{"formula": "C13H23BN2", "sg": "P21", "xc": "r2SCAN+rVV10", "shear modulus [GPa]": 6.9, "Young's modulus [GPa]": 17.5, "Poisson ratio": 0.28, "density [g/cm³]": 1.25, "hydrostatic bulk modulus [GPa]": 12.8, "universal anisotropy index": 0.69}
{"formula": "Ni2PdPt", "sg": "Cmmm", "xc": "r²SCAN", "states at the Fermi level [per eV per atom]": 0.91}
{"formula": "BaMgPdAl", "sg": "R3m", "xc": "r²SCAN", "resistivity times mean free path along worst axis [×10⁻¹⁶ Ω m²]": 48.0}
{"formula": "Sc5FeCu4", "sg": "P4/mmm", "xc": "r²SCAN", "magnetic moment [μB/atom]": 0.13}
{"formula": "La2FeRuSi4", "sg": "Amm2", "xc": "r²SCAN", "formation energy [eV/atom]": -0.71}
{"formula": "AgIn3Sn2Se8", "sg": "R3m", "xc": "r2SCAN+rVV10", "width of hyperbolic range [eV]": 0.00, "mean interband ε2 from 800 to 2500 nm": 3.5}
{"formula": "BaCaSe2", "sg": "R-3m", "xc": "r2SCAN+rVV10", "electron mass (in the ab plane) [m_e]": 0.42, "electron mass (along c) [m_e]": 0.41}
{"formula": "AuSb", "sg": "P63/mmc", "xc": "r²SCAN", "mean Bader charge (Au) [e]": -0.47, "mean Bader charge (Sb) [e]": 0.47}
{"formula": "CrAgAl2", "sg": "P4/mmm", "xc": "r²SCAN", "log moment slope with log volume": 0.79, "hydrostatic bulk modulus [GPa]": 112}
{"formula": "Pd6BiSb", "sg": "P4/mmm", "xc": "r²SCAN", "electrons per atom (filled shells, Sb 5s)": 1.6, "band centre from the Fermi level (filled shells, Sb 5s) [eV]": -10.18, "electrons per atom (filled shells, Sb 5p)": 3.1, "band centre from the Fermi level (filled shells, Sb 5p) [eV]": -4.94}
{"formula": "SrZnNi2F8", "sg": "Cmmm", "xc": "r2SCAN+U", "density [g/cm³]": 4.47}
{"formula": "YNi4Pd", "sg": "F-43m", "xc": "r²SCAN", "Curie temperature [K]": 277, "mean field temperature [K]": 377, "Curie Weiss temperature [K]": 377, "magnon bandwidth [meV]": 603}